Relaxed structures from a DFT study of TiCp2 adsorbed on Si-terminated C49-TiSi2(021) (axes a < c < b)

They can include metastable forms and reference structures, such as a clean host or a free molecule. Learned potentials proposed many of the starting structures, and made any amorphous part.

A slab (C10H10Si84Ti43), relaxed in rev-vdW-DF2 with the first 70 atoms held:
147
Lattice="14.5656 0 0 -6.4782 13.0456 0 0 0 27.5" pbc="T T F"
Si 7.088 1.365 6
Si 4.082 3.228 6
Si 1.076 5.092 6
Si -1.93 6.956 6
Si 9.629 8.819 6
Si 6.623 10.683 6
Si 3.616 12.547 6
Si 0.186 0.299 6.371
Si 11.745 2.163 6.371
Si 8.739 4.027 6.371
Si 5.732 5.89 6.371
Si 2.726 7.754 6.371
Si -0.28 9.618 6.371
Si -3.286 11.481 6.371
Ti 4.557 0.638 7.026
Ti 1.551 2.502 7.026
Ti -1.455 4.365 7.026
Ti 10.104 6.229 7.026
Ti 7.098 8.092 7.026
Ti 4.091 9.956 7.026
Ti 1.085 11.82 7.026
Ti 9.312 1.595 7.299
Ti 6.306 3.459 7.299
Ti 3.3 5.322 7.299
Ti 0.293 7.186 7.299
Ti -2.713 9.05 7.299
Ti 8.846 10.913 7.299
Ti 5.84 12.777 7.299
Si 2.124 0.07 7.954
Si -0.882 1.933 7.954
Si 10.677 3.797 7.954
Si 7.671 5.661 7.954
Si 4.665 7.524 7.954
Si 1.658 9.388 7.954
Si -1.348 11.252 7.954
Si 6.78 0.868 8.325
Si 3.774 2.732 8.325
Si 0.768 4.595 8.325
Si -2.238 6.459 8.325
Si 9.321 8.323 8.325
Si 6.315 10.186 8.325
Si 3.309 12.05 8.325
Si 10.971 0.914 9.162
Si 7.964 2.778 9.162
Si 4.958 4.641 9.162
Si 1.952 6.505 9.162
Si -1.054 8.369 9.162
Si -4.061 10.232 9.162
Si 7.499 12.096 9.162
Si 1.062 1.712 9.533
Si 12.621 3.576 9.533
Si 9.615 5.44 9.533
Si 6.608 7.303 9.533
Si 3.602 9.167 9.533
Si 0.596 11.031 9.533
Si -2.41 12.894 9.533
Ti 8.439 0.187 10.188
Ti 5.433 2.051 10.188
Ti 2.427 3.915 10.188
Ti -0.579 5.778 10.188
Ti -3.586 7.642 10.188
Ti 7.974 9.506 10.188
Ti 4.967 11.369 10.188
Ti 13.194 1.145 10.46
Ti 10.188 3.008 10.46
Ti 7.182 4.872 10.46
Ti 4.176 6.736 10.46
Ti 1.169 8.599 10.46
Ti -1.837 10.463 10.46
Ti -4.843 12.326 10.46
Si 2.992 1.478 11.126
Si -0.018 3.342 11.123
Si 11.548 5.207 11.135
Si 8.547 7.065 11.134
Si 5.541 8.924 11.127
Si 2.537 10.781 11.131
Si -0.482 12.657 11.14
Si 10.654 0.385 11.519
Si 7.656 2.281 11.486
Si 4.623 4.105 11.515
Si 1.609 5.955 11.518
Si -1.4 7.818 11.523
Si -4.4 9.689 11.522
Si 7.163 11.556 11.517
Si 0.255 0.424 12.314
Si 8.829 4.165 12.33
Si 5.813 6.011 12.321
Si 2.797 7.861 12.316
Si -0.214 9.726 12.317
Si -3.22 11.602 12.319
Si 11.805 2.268 12.385
Si 1.933 3.175 12.765
Si -1.051 5.027 12.79
Si 10.514 6.896 12.812
Si 7.521 8.738 12.789
Si 4.524 10.589 12.789
Si 1.489 12.437 12.798
Si 4.94 1.311 12.851
Ti 9.343 1.66 13.327
Ti 6.353 3.534 13.327
Ti 3.339 5.383 13.335
Ti 0.329 7.242 13.338
Ti -2.682 9.114 13.347
Ti 8.875 10.983 13.346
Ti 5.891 12.823 13.358
Ti 2.492 0.694 13.592
Ti -0.515 2.557 13.577
Ti 11.069 4.411 13.586
Ti 8.059 6.263 13.605
Ti 5.046 8.122 13.6
Ti 2.024 9.966 13.581
Ti -0.987 11.837 13.569
Si 6.942 1.071 14.21
Si 3.757 2.913 14.306
Si 0.818 4.698 14.348
Si -2.169 6.563 14.349
Si 6.408 10.25 14.329
Si 3.42 12.123 14.301
Si 9.393 8.43 14.361
Si 0.127 0.236 14.627
Si 5.678 5.777 14.638
Si 2.666 7.641 14.632
Si -0.346 9.502 14.634
Si -3.364 11.392 14.635
Si 8.702 3.899 14.653
Si 11.705 2.074 14.763
C 6.536 0.441 16.088
H -0.52 12.543 16.071
Ti 10.36 0.541 16.212
H 4.842 1.923 16.347
H 6.485 11.961 16.498
C 5.869 1.653 16.589
C 7.832 0.417 16.805
H 1.953 12.544 16.859
C 5.756 12.46 17.128
H 13.087 1.474 17.346
C 6.739 2.354 17.388
H 4.273 10.831 17.515
C 12.294 0.764 17.566
C 7.925 1.571 17.567
C 4.589 11.86 17.671
H 6.55 3.323 17.846
H 8.737 1.85 18.234
C 11.164 0.995 18.395
C 3.936 12.838 18.468
H 10.927 1.936 18.888
H 3.012 12.693 19.022

A slab (C10H10Si84Ti43), relaxed in rev-vdW-DF2 with the first 70 atoms held:
147
Lattice="14.5656 0 0 -6.4782 13.0456 0 0 0 27.5" pbc="T T F"
Si 7.088 1.365 6
Si 4.082 3.228 6
Si 1.076 5.092 6
Si -1.93 6.956 6
Si 9.629 8.819 6
Si 6.623 10.683 6
Si 3.616 12.547 6
Si 0.186 0.299 6.371
Si 11.745 2.163 6.371
Si 8.739 4.027 6.371
Si 5.732 5.89 6.371
Si 2.726 7.754 6.371
Si -0.28 9.618 6.371
Si -3.286 11.481 6.371
Ti 4.557 0.638 7.026
Ti 1.551 2.502 7.026
Ti -1.455 4.365 7.026
Ti 10.104 6.229 7.026
Ti 7.098 8.092 7.026
Ti 4.091 9.956 7.026
Ti 1.085 11.82 7.026
Ti 9.312 1.595 7.299
Ti 6.306 3.459 7.299
Ti 3.3 5.322 7.299
Ti 0.293 7.186 7.299
Ti -2.713 9.05 7.299
Ti 8.846 10.913 7.299
Ti 5.84 12.777 7.299
Si 2.124 0.07 7.954
Si -0.882 1.933 7.954
Si 10.677 3.797 7.954
Si 7.671 5.661 7.954
Si 4.665 7.524 7.954
Si 1.658 9.388 7.954
Si -1.348 11.252 7.954
Si 6.78 0.868 8.325
Si 3.774 2.732 8.325
Si 0.768 4.595 8.325
Si -2.238 6.459 8.325
Si 9.321 8.323 8.325
Si 6.315 10.186 8.325
Si 3.309 12.05 8.325
Si 10.971 0.914 9.162
Si 7.964 2.778 9.162
Si 4.958 4.641 9.162
Si 1.952 6.505 9.162
Si -1.054 8.369 9.162
Si -4.061 10.232 9.162
Si 7.499 12.096 9.162
Si 1.062 1.712 9.533
Si 12.621 3.576 9.533
Si 9.615 5.44 9.533
Si 6.608 7.303 9.533
Si 3.602 9.167 9.533
Si 0.596 11.031 9.533
Si -2.41 12.894 9.533
Ti 8.439 0.187 10.188
Ti 5.433 2.051 10.188
Ti 2.427 3.915 10.188
Ti -0.579 5.778 10.188
Ti -3.586 7.642 10.188
Ti 7.974 9.506 10.188
Ti 4.967 11.369 10.188
Ti 13.194 1.145 10.46
Ti 10.188 3.008 10.46
Ti 7.182 4.872 10.46
Ti 4.176 6.736 10.46
Ti 1.169 8.599 10.46
Ti -1.837 10.463 10.46
Ti -4.843 12.326 10.46
Si 2.994 1.475 11.125
Si -0.013 3.342 11.143
Si 11.543 5.202 11.133
Si 8.545 7.06 11.131
Si 5.525 8.93 11.14
Si 2.529 10.79 11.128
Si -0.469 12.651 11.122
Si 10.63 0.374 11.514
Si 7.632 2.234 11.513
Si 4.639 4.101 11.5
Si 1.64 6.006 11.513
Si -1.406 7.836 11.505
Si -4.391 9.682 11.513
Si 7.162 11.549 11.518
Si 0.257 0.413 12.315
Si 11.812 2.281 12.319
Si 8.805 4.147 12.321
Si -0.216 9.736 12.312
Si -3.208 11.588 12.318
Si 5.791 6.001 12.39
Si 2.766 7.814 12.587
Si 4.986 1.254 12.747
Si 1.957 3.143 12.791
Si -1.066 5.028 12.801
Si 10.498 6.887 12.801
Si 7.535 8.738 12.777
Si 4.488 10.613 12.795
Si 1.49 12.497 12.798
Ti 9.345 1.66 13.336
Ti 6.338 3.492 13.33
Ti 3.362 5.286 13.322
Ti 0.245 7.242 13.341
Ti 8.906 10.973 13.317
Ti 5.872 12.845 13.329
Ti -2.678 9.104 13.35
Ti 2.506 0.652 13.589
Ti -0.522 2.519 13.602
Ti 11.034 4.398 13.606
Ti 8.033 6.265 13.592
Ti 5.116 8.138 13.604
Ti 1.983 10.059 13.553
Ti -0.968 11.845 13.591
Si 3.899 2.77 14.247
Si 6.475 10.366 14.234
Si -2.216 6.566 14.343
Si 3.372 12.161 14.336
Si 6.824 0.973 14.356
Si 0.776 4.633 14.389
Si 9.37 8.409 14.369
Si 0.13 0.192 14.628
Si 11.668 2.061 14.633
Si 8.653 3.923 14.638
Si -0.326 9.498 14.631
Si -3.338 11.367 14.635
Si 5.644 5.745 14.752
Si 1.941 6.548 15.133
H 4.32 9.281 15.144
C 4.269 8.666 16.067
H 2.551 3.629 16.375
H 2.089 8.981 16.532
H 6.417 8.307 16.623
H 5.224 3.59 16.726
Ti 3.93 6.426 16.741
C 5.371 8.337 16.918
C 3.074 8.648 16.854
C 3.109 4.197 17.114
C 4.512 4.174 17.303
C 2.536 5.046 18.1
H 1.476 5.251 18.222
C 4.851 8.075 18.197
C 3.437 8.272 18.162
C 4.816 5.008 18.41
H 5.809 5.194 18.812
C 3.591 5.515 18.921
H 2.752 8.18 18.999
H 5.431 7.777 19.067
H 3.484 6.154 19.791

A slab (C10H10Si84Ti43), relaxed in rev-vdW-DF2 with the first 70 atoms held:
147
Lattice="14.5656 0 0 -6.4782 13.0456 0 0 0 27.5" pbc="T T F"
Si 7.088 1.365 6
Si 4.082 3.228 6
Si 1.076 5.092 6
Si -1.93 6.956 6
Si 9.629 8.819 6
Si 6.623 10.683 6
Si 3.616 12.547 6
Si 0.186 0.299 6.371
Si 11.745 2.163 6.371
Si 8.739 4.027 6.371
Si 5.732 5.89 6.371
Si 2.726 7.754 6.371
Si -0.28 9.618 6.371
Si -3.286 11.481 6.371
Ti 4.557 0.638 7.026
Ti 1.551 2.502 7.026
Ti -1.455 4.365 7.026
Ti 10.104 6.229 7.026
Ti 7.098 8.092 7.026
Ti 4.091 9.956 7.026
Ti 1.085 11.82 7.026
Ti 9.312 1.595 7.299
Ti 6.306 3.459 7.299
Ti 3.3 5.322 7.299
Ti 0.293 7.186 7.299
Ti -2.713 9.05 7.299
Ti 8.846 10.913 7.299
Ti 5.84 12.777 7.299
Si 2.124 0.07 7.954
Si -0.882 1.933 7.954
Si 10.677 3.797 7.954
Si 7.671 5.661 7.954
Si 4.665 7.524 7.954
Si 1.658 9.388 7.954
Si -1.348 11.252 7.954
Si 6.78 0.868 8.325
Si 3.774 2.732 8.325
Si 0.768 4.595 8.325
Si -2.238 6.459 8.325
Si 9.321 8.323 8.325
Si 6.315 10.186 8.325
Si 3.309 12.05 8.325
Si 10.971 0.914 9.162
Si 7.964 2.778 9.162
Si 4.958 4.641 9.162
Si 1.952 6.505 9.162
Si -1.054 8.369 9.162
Si -4.061 10.232 9.162
Si 7.499 12.096 9.162
Si 1.062 1.712 9.533
Si 12.621 3.576 9.533
Si 9.615 5.44 9.533
Si 6.608 7.303 9.533
Si 3.602 9.167 9.533
Si 0.596 11.031 9.533
Si -2.41 12.894 9.533
Ti 8.439 0.187 10.188
Ti 5.433 2.051 10.188
Ti 2.427 3.915 10.188
Ti -0.579 5.778 10.188
Ti -3.586 7.642 10.188
Ti 7.974 9.506 10.188
Ti 4.967 11.369 10.188
Ti 13.194 1.145 10.46
Ti 10.188 3.008 10.46
Ti 7.182 4.872 10.46
Ti 4.176 6.736 10.46
Ti 1.169 8.599 10.46
Ti -1.837 10.463 10.46
Ti -4.843 12.326 10.46
Si 2.991 1.481 11.133
Si -0.004 3.337 11.133
Si 11.53 5.206 11.124
Si 8.546 7.059 11.134
Si 5.535 8.93 11.144
Si 2.522 10.794 11.134
Si -0.466 12.642 11.124
Si 10.625 0.37 11.515
Si 7.628 2.231 11.519
Si 4.624 4.11 11.521
Si 1.624 5.969 11.52
Si -1.395 7.824 11.518
Si -4.394 9.681 11.515
Si 7.162 11.554 11.516
Si 0.258 0.416 12.314
Si 11.805 2.278 12.322
Si 8.802 4.141 12.321
Si -0.207 9.725 12.321
Si -3.21 11.586 12.322
Si 5.781 6.008 12.402
Si 2.809 7.85 12.4
Si 4.986 1.248 12.741
Si -1.099 5.02 12.741
Si 1.961 3.161 12.849
Si 10.513 6.889 12.823
Si 7.528 8.736 12.792
Si 4.477 10.628 12.795
Si 1.494 12.481 12.822
Ti 9.343 1.658 13.344
Ti 6.327 3.496 13.342
Ti 0.314 7.221 13.339
Ti -2.671 9.105 13.344
Ti 8.901 10.975 13.321
Ti 5.871 12.852 13.322
Ti 3.322 5.36 13.352
Ti 2.504 0.657 13.594
Ti -0.525 2.535 13.594
Ti 11.035 4.402 13.6
Ti 8.043 6.263 13.585
Ti 5.057 8.16 13.615
Ti 2.031 9.991 13.584
Ti -0.965 11.842 13.599
Si 6.447 10.392 14.205
Si 3.938 2.74 14.282
Si 0.705 4.744 14.28
Si 6.83 0.977 14.356
Si -2.162 6.551 14.356
Si 9.384 8.413 14.37
Si 3.36 12.148 14.37
Si 0.125 0.201 14.628
Si 11.667 2.062 14.64
Si 8.664 3.918 14.641
Si -0.346 9.502 14.641
Si -3.342 11.367 14.64
Si 5.701 5.756 14.782
Si 2.61 7.667 14.778
H 2.629 4.216 15.766
H 4.463 9.776 16.006
H 6.78 8.331 16.064
C 2.929 4.727 16.675
Ti 4.167 6.751 16.78
C 5.985 8.325 16.804
C 4.779 9.075 16.772
H 4.893 3.758 17.128
H 1.163 6.039 17.076
C 4.109 4.456 17.414
C 2.136 5.664 17.387
C 6.015 7.594 18.02
C 4.063 8.809 17.968
H 3.101 9.238 18.239
H 6.811 6.926 18.339
C 4.042 5.22 18.598
C 2.823 5.966 18.581
C 4.857 7.943 18.758
H 4.788 5.23 19.388
H 2.475 6.645 19.355
H 4.614 7.595 19.758

A slab (C10H10Si84Ti43), relaxed in rev-vdW-DF2 with the first 70 atoms held:
147
Lattice="14.5656 0 0 -6.4782 13.0456 0 0 0 27.5" pbc="T T F"
Si 7.088 1.365 6
Si 4.082 3.228 6
Si 1.076 5.092 6
Si -1.93 6.956 6
Si 9.629 8.819 6
Si 6.623 10.683 6
Si 3.616 12.547 6
Si 0.186 0.299 6.371
Si 11.745 2.163 6.371
Si 8.739 4.027 6.371
Si 5.732 5.89 6.371
Si 2.726 7.754 6.371
Si -0.28 9.618 6.371
Si -3.286 11.481 6.371
Ti 4.557 0.638 7.026
Ti 1.551 2.502 7.026
Ti -1.455 4.365 7.026
Ti 10.104 6.229 7.026
Ti 7.098 8.092 7.026
Ti 4.091 9.956 7.026
Ti 1.085 11.82 7.026
Ti 9.312 1.595 7.299
Ti 6.306 3.459 7.299
Ti 3.3 5.322 7.299
Ti 0.293 7.186 7.299
Ti -2.713 9.05 7.299
Ti 8.846 10.913 7.299
Ti 5.84 12.777 7.299
Si 2.124 0.07 7.954
Si -0.882 1.933 7.954
Si 10.677 3.797 7.954
Si 7.671 5.661 7.954
Si 4.665 7.524 7.954
Si 1.658 9.388 7.954
Si -1.348 11.252 7.954
Si 6.78 0.868 8.325
Si 3.774 2.732 8.325
Si 0.768 4.595 8.325
Si -2.238 6.459 8.325
Si 9.321 8.323 8.325
Si 6.315 10.186 8.325
Si 3.309 12.05 8.325
Si 10.971 0.914 9.162
Si 7.964 2.778 9.162
Si 4.958 4.641 9.162
Si 1.952 6.505 9.162
Si -1.054 8.369 9.162
Si -4.061 10.232 9.162
Si 7.499 12.096 9.162
Si 1.062 1.712 9.533
Si 12.621 3.576 9.533
Si 9.615 5.44 9.533
Si 6.608 7.303 9.533
Si 3.602 9.167 9.533
Si 0.596 11.031 9.533
Si -2.41 12.894 9.533
Ti 8.439 0.187 10.188
Ti 5.433 2.051 10.188
Ti 2.427 3.915 10.188
Ti -0.579 5.778 10.188
Ti -3.586 7.642 10.188
Ti 7.974 9.506 10.188
Ti 4.967 11.369 10.188
Ti 13.194 1.145 10.46
Ti 10.188 3.008 10.46
Ti 7.182 4.872 10.46
Ti 4.176 6.736 10.46
Ti 1.169 8.599 10.46
Ti -1.837 10.463 10.46
Ti -4.843 12.326 10.46
Si 2.999 1.469 11.134
Si -0.01 3.338 11.145
Si 11.54 5.203 11.134
Si 8.553 7.052 11.124
Si 5.531 8.936 11.133
Si 2.537 10.792 11.133
Si -0.494 12.66 11.124
Si 10.644 0.379 11.521
Si 7.625 2.233 11.519
Si 4.625 4.09 11.515
Si 1.616 5.963 11.516
Si -1.401 7.826 11.515
Si -4.397 9.685 11.518
Si 7.165 11.565 11.52
Si 8.813 4.134 12.321
Si 5.808 5.996 12.322
Si 2.799 7.872 12.314
Si -0.22 9.733 12.321
Si -3.222 11.595 12.321
Si 0.236 0.417 12.398
Si 11.83 2.259 12.402
Si 7.526 8.704 12.743
Si 1.442 12.476 12.741
Si 4.968 1.298 12.821
Si 1.982 3.146 12.796
Si -1.073 5.037 12.79
Si 10.513 6.889 12.823
Si 4.499 10.618 12.85
Ti 9.337 1.632 13.343
Ti 6.349 3.515 13.343
Ti 3.354 5.385 13.322
Ti 0.324 7.264 13.32
Ti -2.682 9.113 13.344
Ti 8.869 10.948 13.338
Ti 5.866 12.814 13.352
Ti 2.5 0.672 13.582
Ti -0.485 2.568 13.617
Ti 11.051 4.399 13.586
Ti 8.053 6.252 13.6
Ti 5.044 8.113 13.594
Ti 2.015 9.99 13.594
Ti -0.989 11.858 13.599
Si 0.893 4.813 14.199
Si 6.474 10.199 14.28
Si 3.243 12.2 14.284
Si 6.857 0.962 14.357
Si 3.842 2.821 14.369
Si -2.185 6.556 14.37
Si 9.37 8.432 14.356
Si 8.674 3.912 14.641
Si 5.677 5.777 14.64
Si 2.665 7.657 14.628
Si -0.358 9.518 14.64
Si -3.36 11.371 14.64
Si 0.163 0.154 14.775
Si 11.643 2.076 14.783
H 5.141 11.705 15.774
H 1.223 2.775 15.959
H -1.106 4.2 16.076
C 0.468 2.738 16.74
C 5.48 12.195 16.681
Ti 13.232 1.151 16.774
C -0.739 3.482 16.804
H 7.44 11.184 17.051
H 10.231 0.486 17.163
C 11.206 0.088 17.434
C 6.68 11.892 17.375
C 0.578 1.968 17.928
C -1.379 3.172 18.031
H 1.398 1.298 18.175
H 12.24 3.583 18.376
C 11.939 0.359 18.609
C 6.667 12.639 18.571
C -0.533 2.286 18.745
H 7.441 12.622 19.334
H 11.632 1.031 19.405
H -0.715 1.907 19.746
